DFT results

| Formula | Symmetry | Case | Theory | Computed band gap [eV] |
|---|---|---|---|---|
| Mg₄CuGa | I422 | at 6 GPa | HSE06 | 0.00 |